crystal & case & theory & remark & result \\
\hline
B/P co-doped amorphous silica (3 B and 2 P per 14 Si, Si$_{28}$B$_{6}$P$_{4}$O$_{75}$ supercell) & reaction P-O + H2 → P-H + H-O of one molecule with one P-O bond, at one 1.56 Å bond between the attacked P (bonded to 4 O) and the leaving O (bonded to 1 P and 1 Si, bond angle 152°), selected for its low transition state & PBE0-D3(BJ) on r²SCAN+rVV10 geometries & the glass is a bond-switching model; the highest of 3 saddles; the H passes by way of another atom; a higher saddle may lie on the way & calculated Γ-point band gap of the cell at the transition state 6.96 eV \\
the aqueous cleavage of the Sc-O bond of Sc(OH)2(H2O)-OSc(OH)2(H2O) (a cluster model of Sc2O3) by HF2⁻ & 3 further explicit waters, etchant at 1 mol/L, an alternative to the lowest path found, a path on which the metal first binds the new group & ωB97M-V/C-PCM//B3LYP-D4 & this method missed its lab check; the metal has fewer neighbors than in many solids, so may react far more easily than its film; the metal may hold too few waters; ωB97M-V's barriers on metals are below measured ones; forms with a further bridge, which can be much lower, were left out & largest free energy barrier at 25 °C measured from the reactants or any preceding minimum 66.2 kJ/mol \\